At the DFT (r2SCAN) level, Sr6Y2Al4O15 (space group C2, monoclinic) (at T = 300 K) shows an a-axis lattice thermal conductivity of 1.2 W m⁻¹ K⁻¹, a κph ∥ b of 1.0 W m⁻¹ K⁻¹ and a c-axis phonon thermal conductivity kph of 1.1 W m⁻¹ K⁻¹.
According to DFT (r2SCAN), Ba2AgTeO6 (space group I4/m, tetragonal) (at T = 300 K) has an a-axis lattice thermal conductivity of 3.0 W m⁻¹ K⁻¹, a κph ∥ b of 3.0 W m⁻¹ K⁻¹ and a c-axis phonon thermal conductivity kph of 1.7 W m⁻¹ K⁻¹.
According to r2SCAN+rVV10, Mn3AlTe6 (space group Pm, monoclinic) (at T = 300 K) (remark: metallic, and in good metals electrons carry most of the heat; the lattice part leaves out scattering by electrons, so may be too high) has an a-axis lattice thermal conductivity of 1.3 W m⁻¹ K⁻¹, a κph ∥ b of 2.5 W m⁻¹ K⁻¹ and a c-axis phonon thermal conductivity kph of 0.89 W m⁻¹ K⁻¹.
At the DFT (r2SCAN) level, Ru2Ge3 (space group Pbcn) (at 300 K) shows a lattice heat conductivity of 2.7 W m⁻¹ K⁻¹, a κ_lat without phonon-isotope scattering of 2.8 W m⁻¹ K⁻¹, a phonon thermal conductivity for a grain size of 100 nm of 2.0 W m⁻¹ K⁻¹, a thermal diffusivity α (lattice only) of 1.1 mm²/s, a constant-volume volumetric heat capacity ρc_v of 2.52 MJ/(m³ K) and a heat-capacity-weighted relative anharmonic linewidth (% of phonon frequency) of 1.6.